First-principles data

Compound & Theory & Result \\
\hline
O adsorbed on monolayer Rh on Au/Ag(111) & PET-MAD (a learned potential) & O adsorption energy at 1/4 ML -4.08 eV; O adsorption energy from 1/4 to 1/2 ML -3.40 eV; O adsorption energy from 1/2 to 1 ML -2.51 eV; upright O vibration at 1/4 ML 403 cm⁻¹ \\
O adsorbed on a Co/Ni/Co(0001) sandwich structure strained by +1% & r2SCAN (VASP, free layers: 2, k points: 12, layers: 4) & O adsorption energy at 1/4 ML -3.00 eV \\
O adsorbed on a Re/Os/Re(0001) sandwich structure strained by -1% & the mean of r2SCAN and BEEF-vdW & O adsorption energy at 1/4 ML -3.48 eV; upright O vibration at 1/4 ML 547 cm⁻¹; energy of swapping the top two layers under oxygen 0.35 eV/atom \\
oxygen on Ru(0001) at +3.6% strain & the mean of r2SCAN and BEEF-vdW & O adsorption energy at 1/4 ML -3.09 eV; energy of swapping the top two layers under oxygen 0.00 eV/atom \\